Calculations on an In atom (bonded to 6 O at 2.11 to 2.35 Å) in a-InGaZnO4 obtained at a quenching rate of 270 K ps⁻¹ (defect-free, quenched sample 7) with HSE06 on r2SCAN geometries (remark: such values missed their lab check, which had only other elements; a learned potential made the glass) yield a quadrupole coupling C_Q of ¹¹⁵In of -190 MHz.